Calculated properties

Q: What does HSE06-D3(BJ)//r2SCAN+rVV10 give for H2 adsorbed on amorphous SiO2 with 4.1 OH sites per square nanometer on which Ru(PhEt)(Et-chd) has chemisorbed by Ru-O bond formation and H transfer from surface O-H to the Et-chd ligand (cell footprint 1.45 nm²) (remark: not checked against measurements; one patch of a glass that a learned potential made; the precursor's own reaction is doubtful; the slab has a lower form)?
A: The non-dissociative adsorption energy (negative if bound) is -0.09 eV.

Task: estimate the HSE06-D3(BJ)//r2SCAN+rVV10 result for methoxo(methyl)bis(methylcyclopentadienyl)hafnium adsorbed on a full inhibitor layer of trimethoxy(propyl)silane (bound by Si(nPr)(OMe)3 + H* → SiC5H13O2* + CH4O; 2.5 per nm²), less one molecule per cell, on amorphous HfO2 with 6.7 OH per nm² (1.19 nm² cell) (remark: not checked against measurements; one patch of a glass that a learned potential made).
Answer: non-dissociative adsorption energy (negative if bound) -1.21 eV

Task: estimate the rev-vdW-DF2//r2SCAN+rVV10 result for the reaction [C5H6O2]H* + Hf(NMe2)4 → [C5H6O2]Hf(NMe2)3* + HNMe2 (Hf(NMe2)4 = tetrakis(dimethylamido)hafnium) at a full inhibitor layer of acetylacetone (enol) (bound by Hacac → C5H7O2* + ½ H2; 2.5 per nm²), less one molecule per cell, on clean Ru(0001) surface (cell footprint 1.57 nm²) (remark: not checked against measurements; the separated products may be too high).
Answer: reaction energy including product desorption, relative to the separated reactants -1.38 eV

Q: What does DFT-r2SCAN give for Bi on In's site in bixbyite In2O3 (space group Ia-3) (on the In site with 6 O neighbours at a mean 2.19 Å, net spin 1 μB at charge +1 and 0 μB at charge 0) (remark: such barriers missed their lab check, and real ones can be far lower)?
A: The electron capture barrier Eb (classical, CCD, initial charge state q = +1) is 0.00 eV and the activation barrier for capture of an electron at charge +1, Marcus model is 0.00 eV.

Task: estimate the PBEsol ΔSCF on r2SCAN+rVV10 geometries result for a surface O atom (bonded to H and 2 Zn; accepting an H bond from O; 0.1 Å above the adsorbate-free surface's top heavy atom) beside the adsorbed product of the step O-H* + Hf(NMe2)4 → O-Hf(NMe2)3* + HNMe2 on hydroxylated wurtzite ZnO(0001) with a bridging OH density of 5.6 × 10¹⁴ cm⁻² (surface coverage 0.92 nm⁻²) (remark: its lab check passed, but had no case like this; the slab has an unscreened polarization field; the slab's own field lowers the top's lines by roughly 0.2 eV against the substrate's; the product may have lower forms).
Answer: O 1s core-electron binding energy (CEBE) from the adsorbate-free substrate's vacuum level on a scale anchored to one measured line 534.76 eV and binding energy offset of the oxygen 1s photoemission peak from the substrate's own peak 1.24 eV

Q: What does LAK on r2SCAN geometries give for a Zn atom (bonded to 3 O; 3.97 Å from the defect) at an O vacancy holding one H (charge +1; as H on metal; the missing O was bonded to 1 In and 2 Zn; nearest metals Zn at 1.8 Å, In at 2.2 Å, Zn at 2.3 Å, In at 2.8 Å and Ga at 3.1 Å) in amorphous InGaZnO4 quenched at 270 K/ps (remark: such values missed their lab check; a learned potential made the glass; includes a lasting rearrangement of the glass)?
A: The ⁶⁷Zn quadrupolar coupling constant C_Q is 39.0 MHz.

Q: What does DFT-PBEsol give for F_i diffusion in Cu (path: the lowest for long-range travel)?
A: The migration barrier is 0.20 eV.

Q: What does r2SCAN+rVV10 give for the band of the symmetric Si-H stretch of SiH3 bonded to Ge (one mode per cell) at the reacting site after the step SiH4(g) → SiH3* + H* (at neighbouring atoms of two dimers in one row (bare Si and bare Ge)) on Si(001)-2×1 surface without adsorbates (cell covering 2.4 square nanometres) (remark: not checked against measurements; this method's intensities are noisy on Si and Ge, and weak ones by twofold or more; the product may have lower forms)?
A: The infrared intensity I⊥ (per cell, field perpendicular to the surface plane) is 21 km/mol.

Q: What does rev-vdW-DF2 give for Ti(CH3C(CH2)CH3)CpCl2 adsorbed on Al-terminated Al3Ti(110) (remark: this method missed its lab check; some starts fell apart, so it may be short-lived)?
A: The formation energy relative to Ti(s), CH4(g), HCl(g) and H2(g) is 4.45 eV.

Q: What does DFT-r2SCAN give for an interstitial O2 molecule in amorphous In-Ga-Zn oxide (In:Ga:Zn = 2:1:1) (charge -1, as a superoxide ion, with O bonded to In at 2.40 Å, and O bonded to Zn at 2.11 Å, In at 2.30 Å) (remark: a learned potential made the glass; in a larger cell the conduction band may take its electrons)?
A: The O–O bond distance is 1.319 angstrom, the highest local vibrational mode frequency of the defect (harmonic, frozen host) is 1176 cm^-1 and the mean q_Bader of that O is -0.41 e.

Task: estimate the r2SCAN+rVV10//rev-vdW-DF2 result for the reaction NbH3Cp2(g) + 43/12 SiH2I2(g) → NbSi2(s) + 19/12 SiI4(g) + 10/3 CH3CCH(g) + 3 H2(g) + 5/6 HI(g) (remark: this method missed its lab check, putting depositions too far uphill).
Answer: reaction energy from total electronic energies 4.29 eV, Gibbs reaction energy at 200 °C, all gases at 1 bar each 1.37 eV, Gibbs reaction energy at 300 °C, all gases at 1 bar each 0.78 eV and Gibbs reaction energy at 400 °C, all gases at 1 bar each 0.19 eV

Q: What does HSE06 (partly with r2SCAN force constants) + T-matrix and Boltzmann transport give for C-site B in 4H-SiC (space group P6_3mc) (4H, C(k) site, q = -1, defect concentration 1×10²⁰ cm⁻³, T = 300 K, RTA, free-carrier scattering neglected) (remark: the same calculation in r2SCAN missed its lab check on dopants that give free carriers; the defect's scattering is probably a little low; the change in the bonds probably reaches beyond the atoms calculated)?
A: The cut-off frequency below which phonon modes account for 50% of the lattice heat conduction is 4.7 THz and the phonon MFP at 50% thermal conductivity accumulation is 1000 nm.

Q: What does DFT-HSE06 give for a Ta interstitial defect in GaP (remark: a lower state may be missing; this method missed its lab check on levels)?
A: The PL FWHM (300 K, electron capture, initial charge +2) is 0.24 eV.

Task: estimate the DFT-r2SCAN result for a Zn atom (bonded to 4 O; 3.91 Å from the defect) at an O vacancy holding one H (charge -1; as H on metal; the missing O was bonded to 3 In; nearest metals In at 2.1 Å, In at 2.1 Å, In at 2.3 Å, In at 3.5 Å and Zn at 3.5 Å) in amorphous In-Zn mixed oxide with a molar In-to-Zn ratio of 1:5 (remark: such values missed their lab check; a learned potential made the glass; it may ionize in a larger cell; metals trap two of the electrons, and in HSE06 such forms are almost never as stable as charge +1).
Answer: ⁶⁷Zn quadrupolar coupling constant C_Q -18.2 MHz and electric-field-gradient (EFG) asymmetry η 0.60

Q: What does ωB97M-V with measured sublimation enthalpies give for the reaction Ir(MeCp)(cod)(g) + 9/2 CH3CH2OH(g) → Ir(s) + 9/2 CH3CHO(g) + 7 C2H4(g) (cod: 1,5-cyclooctadiene) (remark: this method missed its lab check)?
A: The ΔH_298K for the reaction is 5.28 eV.

Task: estimate the rev-vdW-DF2//r2SCAN+rVV10 result for the reaction O-H* + Mo(cht)(CO)3 → O-Mo(CO)3(cht·H)* (Mo(cht)(CO)3 = tricarbonyl(cycloheptatriene)molybdenum) on Cu2O(100) with 5.6 bridging OH per nm² (a model of copper's native oxide) (1.43 nm² cell) (remark: r2SCAN+rVV10 missed its lab check on barriers; a higher saddle may lie on the way).
Answer: ΔE‡ (from the adsorbed state) 0.83 eV and ΔETS (vs. separated reactants) 0.06 eV